Simulation summary

DFT-r2SCAN predicts that In3BP4 [Pmm2, #25] has a hole effective mass m_h* harmonically averaged over directions of 0.175 m_0, an arithmetic mean of the Voigt and Reuss shear moduli of 39.71 GPa, an E_VRH of 101.9 GPa, a ν_H of 0.283, an aggregate compressional wave velocity V_P of 5.340 km s⁻¹ and a polycrystalline shear wave velocity of 2.937 km s⁻¹.
DFT (LDA) predicts that GaSBr [Pmn21, #31] (remark: doubtful) has a hole effective mass m_h* harmonically averaged over directions of 1.015 m_0.
r2SCAN+D3(BJ) predicts that ZrPt2Se5Te [Cm, #8] has a hole effective mass m_h* harmonically averaged over directions of 0.759 m_0.
DFT-r2SCAN gives Y3LuS3O4 [Amm2, #38] a hole effective mass m_h* harmonically averaged over directions of 0.875 m_0 and a formation energy referenced to the Amm2 phases of Y4S3O4 and Lu4S3O4 of -2.820 meV per atom.
DFT-PBEsol predicts that Cs4H2FBr [Pmmm, #47] (remark: doubtful) has a hole effective mass m_h* harmonically averaged over directions of 0.777 m_0.
r2SCAN+D3(BJ) gives a nanosheet of KSnFI2 [P21/m, #11] (1 layer) a hole effective mass m_h* harmonically averaged over directions of 0.696 m_0.
DFT-r2SCAN predicts that Cs2NaAs [P63/mmc, #194] has a hole effective mass m_h* harmonically averaged over directions of 2.730 m_0.
BLYP predicts that Na2Pb2S3 [C2/m, #12] has a hole effective mass m_h* harmonically averaged over directions of 0.457 m_0.